Simulation summary

## gaseous WOCl4(py), name: tetrachlorooxo(pyridine)tungsten
ωB97M-V//ωB97X-D3(BJ) results
C 2p character of the vertically ionized orbital: 91 %
Cl 3p character of the vertically ionized orbital: 6 %
RMS radius of the orbital vacated by vertical ionization: 2.0 Å

## gaseous SbCl2(OSiMe3), name: dichloro(trimethylsiloxo)antimony
ωB97M-V//ωB97X-D3(BJ) results
C 2p character of the vertically ionized orbital: 48 %
O 2p character of the vertically ionized orbital: 24 %
Si 3p character of the vertically ionized orbital: 7 %
Cl 3p character of the vertically ionized orbital: 6 %
H 1s character of the vertically ionized orbital: 5 %
RMS radius of the orbital vacated by vertical ionization: 2.2 Å